First-principles data

We ran PBEsol ΔSCF on r2SCAN+rVV10 geometries on a C atom (bonded to 2 C and N) of intact adsorbed aniline on bare (10-10) face of AlN (coverage = 1.08/nm2) (remark: its lab check passed, but had no case like this; less sure, as electrons probably drifted into a level that the hole pulls down) and found that its C 1s binding energy (referenced to the vacuum level of the adsorbate-free surface, calibrated to one measured line) is 291.53 eV.
When zinc and tungsten co-doped AlN, rocksalt phase, at 25% and 8.33% of the cation sites, respectively (fully relaxed, single Al32Zn12W4N48 SQS) is calculated with HSE06 on r2SCAN+rVV10 geometries (remark: not checked against measurements), the valence-band maximum relative to that of the wurtzite phase, aligned at the anions is -0.66 eV and the conduction-band offset relative to the wurtzite phase, aligned at the anions is 0.17 eV.
We ran rev-vdW-DF2 on one Pt atom filling a single Si vacancy 0.3 Å beneath the Ni/Si-terminated (111) facet of NiSi (axis convention b < a < c) (remark: this method missed its lab check on pure metals) and found that its substitution energy E_sub (Pt on the Si site, elemental solid reference states) is 0.68 eV and its ΔE_seg (this site minus the equivalent site at 4.9 Å depth) is -0.72 eV.
We ran PBEsol on rescaled r2SCAN geometries on F bound to the Al vacancy in tetragonal Al3Nb (I4/mmm) (lowest in energy of the symmetry-distinct Al sites, F coordination: 1 Al + 2 Nb) (remark: not checked against measurements) and found that its binding energy E_b between the vacancy and the F interstitial (zero-point vibrations omitted, positive if binding is favourable) is 1.51 eV and its F–vacancy binding energy (relative to interstitial F, positive for attraction, with r2SCAN ZPE correction) is 1.52 eV.
When the band of the bend of GaH bonded to three N (mixed with the skeletal bend at NH bonded to three Ga; one mode per cell) at the reacting site before the step H* + H* → H2(g) (at two bonded surface atoms (Ga-H and N-H)) on otherwise clean GaN(10-10) (supercell cross-section 1.3 nm²) is calculated with PBEsol (remark: not checked against measurements), the IR intensity per cell with the field normal to the surface is 5.2 km/mol.
We ran PBE0-D3(BJ) on the gas-phase reaction WHF5 → WF4 + HF (remark: not checked against measurements) and found that its ΔH(298 K) of reaction is 102.9 kJ mol⁻¹ and its ΔrS(298 K, 1 bar) is 147 J/(mol K).
We ran HSE06 at r2SCAN's lattice on N on O's site next to a vacancy of Ga in beta-Ga2O3 (C2/m) (charge +4, at a 4-fold site of Ga and a 4-fold site of O, C1 but nearly Cs symmetry, local vibrational mode: the 3rd highest of 3, mostly of atoms other than the defect's N) (remark: its lab check passed, but had no case like this) and found that its wave number within the harmonic approximation is 1147 1/cm.
When the reaction phenol → OPh* + H* (by O-H scission, opening one of the surface's Si-O bonds) on amorphous SiO2 with 4.1 OH per nm² (1.45 nm² cell) is calculated with r2SCAN+rVV10 (remark: one patch of a glass that a learned potential made; the slab has a lower form), the H–O bond length of the newly formed bond in the product is 0.97 angstrom and the O–Si bond length of the newly formed bond in the product is 1.64 angstrom.
When P on O's site in α-Al2O3 (R-3c) (neutral, 1 unpaired electron, 1e20 defects/cm³) is calculated with HSE06 (partly with r2SCAN force constants) + T-matrix and Boltzmann transport (remark: the same calculation in r2SCAN missed its lab check; leaves out scattering by the defect's spin or reorientation), the mean inverse phonon lifetime at 2 THz from the defect mass difference alone is 0.023 ns⁻¹, the mean inverse phonon lifetime at 3 THz from the defect mass difference alone is 0.12 ns⁻¹, the mean inverse phonon lifetime at 4 THz from the defect mass difference alone is 0.43 ns⁻¹, the mean inverse phonon lifetime at 6 THz from the defect mass difference alone is 3.2 ns⁻¹, the mean inverse phonon lifetime at 8 THz from the defect mass difference alone is 11 ns⁻¹ and the mean inverse phonon lifetime at 12 THz from the defect mass difference alone is 26 ns⁻¹.
We ran DD-PBE0 on an interstitial O2 in amorphous InGaZnO_x (In:Ga:Zn = 1:1:4) (site adjoining a void, optimized at q = 0 to O2 of spin multiplicity 3, one O with no M–O bond, the other with a 2.38 Å bond to Zn, ε_F at the CBM, chemical potential set by O2 gas) (remark: a learned potential made the glass; not checked against measurements, and a related check on crystals missed; without dispersion; one site in one model) and found that its formation energy in charge state 0 is 1.38 eV, its formation energy in charge state -1 is 0.07 eV and its formation energy in charge state -2 is -0.98 eV.
When beta-Ga2O3 (C2/m) containing 3.2×10²¹ tin atoms per cubic centimeter in place of 8.33% of its gallium atoms (periodic neutral impurity centers of C_1h symmetry, 6 O in the first coordination shell, pristine r2SCAN lattice vectors, non-SOC calculation) is calculated with TASK on r2SCAN geometries (remark: not checked against measurements), the E_V(doped) − E_V(undoped) with the host cores aligned is -0.125 eV, the VBM spectral weight is 95 %, the Sn character of the VBM is 0.2 %, the CBM shift upon doping, with host-core alignment is -0.378 eV, the band-unfolding weight of the CBM state is 97 % and the fraction of the conduction band edge state on tin is 10 %.
We ran r2SCAN+rVV10 on a 3-atom Cu cluster on Si(111), with one H on each top Si atom (lowest form found, unreacted with the surface) (remark: this method missed its lab check; rests on an intact structure that is metastable against reacting with the surface) and found that its energy per metal atom referenced to the bulk phase of the metal is 1.81 eV and its cohesive energy per atom of the adsorbed cluster, including its bonding to the surface, vs. free atoms (positive = bound) is 2.33 eV.
When the reaction O-H* + MoCl5 → O-MoCl4* + HCl at a full inhibitor layer of acetylacetone (enol) (bound by Hacac + OH* → C5H7O2* + H2O; 3.1 per nm²), less one molecule per cell, on amorphous Ta2O5 surface with an OH density of 4.7 nm⁻² (10 Pa gas pressure, 1.27 nm² cell) is calculated with transition-state theory on rev-vdW-DF2//r2SCAN+rVV10 (remark: not checked against measurements; one patch of a glass that a learned potential made; the slab has a lower form; with estimated vibrations), the activation energy of the reaction from the adsorbed state, from the local Arrhenius slope at 400 °C is 0.62 eV, the base-10 logarithm of the unimolecular rate constant from the adsorbed state in s⁻¹ at 400 °C is 8.6, the log10(k_rev/s⁻¹) at 400 °C is 6.6 and the log10 of the reactive sticking probability at 400 °C is -0.2.
When P-substituted 3C-SiC (F-43m, 1.56% of the Si sublattice, dopant concentration 7.6×10²⁰ cm⁻³) (periodic neutral impurities, r2SCAN lattice of the undoped host) is calculated with r2SCAN (remark: not checked against measurements), the mean normal strain (ε_xx + ε_yy + ε_zz)/3 on freeing the cell is -0.071 %, the linear lattice strain per unit dopant concentration is -0.94 Å^3 and the theoretical band gap change due to dopant-induced lattice strain alone is -0.001 eV.
When the gas-phase DEA reaction WSCl3 + e⁻ → WSCl2⁻ + Cl is calculated with B2GP-PLYP-D3(BJ)//ωB97X-D3(BJ) (remark: not checked against measurements; a ground state's spin is unsure), the thermodynamic energy threshold E_thr at 0 K is 1.96 eV.
We ran B2GP-PLYP-D3(BJ)//ωB97X-D3(BJ) on the gas-phase ion-pair formation e⁻ + SiMeI → SiMe⁺ + I⁻ + e⁻ (remark: not checked against measurements) and found that its thermodynamic energy threshold E_thr at 0 K is 7.10 eV.